Computed values

According to r2SCAN+rVV10, BeGeP2 [I-42d] has a ΔEf of -0.34 eV atom⁻¹.

At the r²SCAN level, Ra7Ba25O32 [Pm-3m] shows a calculated electronic band gap of 2.21 eV.